Simulation summary

1. MoBr<sub>2</sub>(a) → MoBr(a) + Br(a) on Si-terminated t-MoSi<sub>2</sub>(112) predosed to a coverage of 12.1 O atoms/nm², 1.24 nm² cell: optB88-vdW//rev-vdW-DF2 (remark: this method puts whole depositions too far uphill; the surface itself rearranges; a bond is so stretched that an adsorbate may be little more than its pieces; the layer rearranges into a higher form than its reference, and a lower one may exist; the layer has a lower arrangement that the search missed; may include a further rebuilding of the surface; the products may have a lower form, or attract) Δ<sub>r</sub>E for separately adsorbed species 0.26 eV
2. the reaction Rh(acac)(CO)* → Rh(acac)* + CO* on Al/Rh-terminated RhAl(110), acac: acetylacetonate: r²SCAN+rVV10//rev-vdW-DF2 (remark: this method puts whole depositions too far uphill) Δ<sub>r</sub>E for separately adsorbed species 0.21 eV
3. reaction Ru(C2H5)Cp(CO)2* → Ru(CH3CH)Cp(CO)2* + H* on Ru(10-15): r²SCAN+rVV10//rev-vdW-DF2 (remark: this method puts whole depositions too far uphill) Δ<sub>r</sub>E for separately adsorbed species -0.67 eV
4. surface reaction SiH<sub>2</sub>N(CH<sub>3</sub>)<sub>2</sub>(ads) → SiHN(CH<sub>3</sub>)<sub>2</sub>(ads) + H(ads) on C49-TiSi<sub>2</sub>(021) with Si termination (lattice parameters a < c < b): optB88-vdW//rev-vdW-DF2 (remark: not checked against measurements) Δ<sub>r</sub>E for separately adsorbed species -0.34 eV
5. 2×1-reconstructed Si(001), otherwise H-terminated, reaction Cl* + H* → HCl(g) (recombinative desorption) with one atom from each of two neighbouring top atoms that aren't dimerised (SiH-Cl and GeH-H), 2.36 nm² cell: HSE06-D3(BJ)//r²SCAN+rVV10 (remark: not checked against measurements) energy of reaction to the separated products 0.79 eV, energy of reaction to the adsorbed products (desorption not included) 0.61 eV, E<sub>des</sub> of the gaseous product 0.18 eV
6. SrTiO<sub>3</sub>(001) (tetragonal phase, SrO termination, no adsorbates), etch step *OH + *OH → *O + H2O(g) (H2O forming from OH and a neighbouring OH; once the site has reacted with 2 HCl), 1.21 nm² cell: ωB97M-V//r²SCAN+rVV10 (remark: not checked against measurements; the initial surface may have a lower form; the product is barely a minimum) ΔE<sub>rxn</sub> before desorption of the products 0.46 eV
7. F-covered monoclinic ZrO<sub>2</sub>(-111), 18.0 F atoms/nm², ligand transfer F* + Si(CH3)4 → CH3* + SiF(CH3)3, which hands CH3 to a top Zr atom (originally bonded to 5 F and 3 O), 1.33 nm² cell: rev-vdW-DF2//r²SCAN+rVV10 (remark: not checked against measurements; other bonds change too; the product has a lower form; the starting site has a lower form; the surface is metastable, as it has a lower form) ΔE<sub>rxn</sub> (separated reactants → separated products) 1.33 eV, desorption energy (E<sub>des</sub>) of the gas-phase product 0.89 eV
8. amorphous Si3N4 with 4.3 NH2 and 4.3 NH per nm², etch step (*N)SiF3 + HCl(g) → *NH + SiClF3(g) (HCl breaking the last Si-N back bond; once the site has reacted with 2 HF), at the Si that starts bonded to F at 1.58, F at 1.58, F at 1.58 and N at 1.67 Å, whose 1.67 Å bond breaks, 1.16 nm² cell: r²SCAN+rVV10 (remark: not checked against measurements; its edge-sharing tetrahedra may be unusually reactive; one patch of a glass that a learned potential made; one site of one small amorphous model; the surface is metastable, as it has a lower form) ΔE (separated reactants → separated products) 0.41 eV, final-state energy relative to the separated reactants (products still adsorbed) 0.05 eV, desorption energy of the gas-phase product 0.36 eV
9. reaction Ta(NH3)Cp(CO)2* → TaCp(CO)2* + NH3* on N-terminated ε-TaN(10-11): RPBE//rev-vdW-DF2 (remark: this method puts whole depositions too far uphill; a bond is so stretched that an adsorbate may be little more than its pieces; a pose with a barely broken bond is lower) Δ<sub>r</sub>E for separately adsorbed species -1.04 eV
10. a-TiSi<sub>2</sub>O<sub>6</sub>, reaction Ti-O + H2O → Ti-OH + H-O of one molecule with one Ti-O bond, at one 1.79 Å bond picked as typical, with the attacked Ti bonded to 4 O, and the leaving O to 1 Si and 1 Ti at an angle of 165° to the bond: r²SCAN on r²SCAN+rVV10 geometries (remark: the same calculation in r2SCAN+rVV10 missed its lab check on reaction energies; a learned potential made the glass; other bonds change too; the search is unsure in glasses with a metal; the attacked bond doesn't fully break; counted from a lower form of the glass) energy change on reaction, starting from the free gas and the gas-free glass (negative when favoured) 0.22 eV
11. surface decomposition of SiCl<sub>2</sub>I<sub>2</sub>* to SiCl<sub>2</sub>I* + I* on the Si termination of TaSi<sub>2</sub>(10-12): optB88-vdW//rev-vdW-DF2 (remark: not checked against measurements; the surface itself rearranges) Δ<sub>r</sub>E for separately adsorbed species -1.60 eV
12. a-SiO<sub>2</sub> with 4.1 Si-CH<sub>3</sub> groups/nm², etch step (*O)2Si(CH3)2 + HCl(g) → (*O)2SiCl(CH3) + CH4(g) (HCl replacing CH3), at the Si that starts bonded to O at 1.64, O at 1.65, C at 1.84 and C at 1.85 Å, whose 1.84 Å bond breaks, 1.45 nm² cell: HSE06-D3(BJ)//r²SCAN+rVV10 (remark: not checked against measurements; may include the release of crowding strain; one patch of a glass that a learned potential made; one site of one small amorphous model) ΔE (separated reactants → separated products) -1.27 eV, final-state energy relative to the separated reactants (products still adsorbed) -1.52 eV, desorption energy of the gas-phase product 0.24 eV